Calculated properties

Calculations on Se_N in AgCNS (Pnnm) (1/8 substitution) with r2SCAN yield a total spin magnetic moment of the cell of 1 μB and a highest spin moment of any atom of 0.359 μB.